Calculated properties

NiAs-type MgTe by r2SCAN+rVV10 => shear modulus 25 GPa, Young's modulus (Y) 66 GPa
RbTlIn2TeSe3 (C2), temperature: 300 by Boltzmann equation in r2SCAN+rVV10 => average phonon broadening relative to mode frequency at 300 K from the BTE with the r2SCAN functional 10.60 %
tetragonal Li5Sc4NbRh4CdSn5 (I-4) by r2SCANh => volume 17.2 Å3/atom
orthorhombic Al2Ge2S7 (Pmn21) by r2SCAN with the gap of HSE06, with independent particles => optical constant k of the film at 193 nm 1.07, Re(ñ) of the film at 193 nm 2.80
orthorhombic FeOF (Pmn21) by r2SCAN+U => maximum atomic magnetic moment μ_max 3.86 μB, net magnetization 0.00 T, energy of the lowest non-ferromagnetic order relative to the ferromagnetic state -227 meV per magnetic atom [experiment: FeOF (P42/mnm): ordered moment 4.8 μB (for Fe, 4.2 K)]
triclinic Li2CrW2O8 (P-1) by r2SCAN+U (remark: the magnetic order is undecided) => net magnetization 0.31 μB/atom
trigonal CoNi2Be3(11-20) surface (P-3m1), no spin by DFT-r2SCAN => surface energy 2.92 J m-2
rhombohedral Mg2OsTcO6 (R3) by DFT-r2SCAN => net magnetization 0.10 μB/atom
tetragonal Ga2SnTe4 (I422) by r2SCAN+rVV10 => crystal density 5.92 g/cm³, ΔE vs. competing phases 61 meV/atom, energy of cohesion 3.09 eV/atom
tetragonal K14Cu30Au15 (P4/mmm), wavelength: 633, thickness: 10 by PBEsol, for the best-conducting or the mean polarisation (remark: above a zero of ε1 at 1.36 eV that is too damped to count) => lowest plasmon energy for the most conductive or the average polarisation 9.75 eV
trigonal Al2Ti3Si2O13 (P312) by DD-RSH-CAM => calculated DD-RSH-CAM direct–fundamental gap difference Eg,dir − Eg 0.15 eV
rhombohedral Sc2MgB6 (R-3m) by DFT-r2SCAN => net magnetization 0.00 μB/atom
tetragonal ZnGa2SnN4 (I-4) by DFT-r2SCAN => bulk elastic modulus 174 GPa
triclinic Na3IrB (P1) by DFT-r2SCAN (remark: the magnetic order is undecided) => net magnetization 0.01 μB/atom
Ni2GaO4 (Fd-3m), (311) surface by DFT-r2SCAN => surface energy 1.51 J m-2
HfBi6Te2 (P-3m1) by r2SCAN+rVV10 => crystal density 8.94 g/cm³, ΔE vs. competing phases 56 meV/atom, energy of cohesion 3.27 eV/atom, density of states at the Fermi level 0.244 per eV per atom
orthorhombic CdAs2 (C2221) by DFT-r2SCAN => formation energy from the elements -0.11 eV/atom [experiment: CdAs2 (I4122): formation enthalpy -4.2 kcal/mol (298 K)]
monoclinic CuGaTeSe (Cc) by r2SCAN+rVV10 => volume 24.1 Å3/atom
rhombohedral Ta6Zn7(10-11) surface (R-3m) by DFT-r2SCAN => surface energy 2.41 J m-2
cubic Sc3GaB(221) surface (Pm-3m) by DFT-PBEsol => surface energy 1.30 J m-2
tetragonal SrCa3Al2Ge2O12 (P-4m2) by a learned potential, harmonic, on a structure that the potential relaxed and DFT didn't => MLIP-predicted lowest ω_opt(Γ) (< 0 if imaginary) 27 1/cm, MLIP highest zone-center phonon frequency without the non-analytical correction 847 1/cm, lowest phonon frequency at cell-doubling wavevectors from a machine-learning potential (negative if imaginary) -27 1/cm, largest imaginary phonon frequency from a machine-learning potential (given as negative, 0 if none) -27 1/cm, MLIP maximum phonon frequency 847 1/cm
triclinic Y2W3O12 (P-1) by r2SCAN0 => ε∞ 2.94, lowest zone-centre optical mode frequency 48 1/cm, highest Γ-point phonon frequency including LO–TO splitting 1046 1/cm
CuAu-ordered CuAlSe2 (P-4m2) by r2SCAN+rVV10 => formation energy from the elements -0.73 eV/atom
tetragonal Pt2Au4Zn (I4/mmm), start: PBEsol by G0W0 from PBEsol => G0W0/PBEsol hot-electron lifetime at 2 eV 12.0 fs, electron inelastic mean free path at 2 eV (G0W0 on top of PBEsol) 14.4 nm, hole lifetime at 2 eV (G0W0 on PBEsol) 7.7 fs, hole inelastic mean free path at 2 eV (G0W0 on top of PBEsol) 2.2 nm, electron inelastic mean free path at 5 eV (G0W0 on top of PBEsol) 2.9 nm
monoclinic CsAmO4 (P21/c) by DFT-r2SCAN => shear modulus 27 GPa, Young's modulus (Y) 67 GPa
hexagonal Hf4AsN4Br2 (P63/mmc) by Meep, on r2SCAN+D4 => wire-grid PER at 248 nm 45.0 dB, wire-grid polarizer transmittance at 248 nm 41 %
rhombohedral Tl2PbS2 (R-3m), temperature: 900, bands: hse06, carriers: holes, doping: 19 by phonons at Γ and the response to a field (r2SCAN+rVV10) => DC dielectric constant specified in the AMSET settings 48.1, effective polar optical phonon energy ħω_po 25 meV
triclinic KLi3Lu4Si4O16(130) surface (P1) by DFT-r2SCAN => surface energy 1.16 J m-2
monoclinic Ti3Ta7 (P2/m) by DFT-PBEsol => crystal density 13.48 g/cm³, ΔE vs. competing phases 41 meV/atom, density of states at the Fermi level 1.47 per eV per atom
NiHfO3 (R3c) by r2SCAN+U (remark: without LO-TO splitting) => top zone-centre optical mode 751 1/cm
rhombohedral Ba2Hf7O16 (R-3) by DFT-r2SCAN => volume 12.9 Å3/atom
monoclinic Ta2W3Si10(041) surface (C2/m) by DFT-r2SCAN => surface energy 1.94 J m-2